Computed values

According to PBEsol, Ag2Au2Al [C2/m] (remark: doubtful: the cell and its end members may not have kept one structure) has an E_mix (ref. Au4Al and Ag4Al, both I4/m) of -50.02 meV per atom.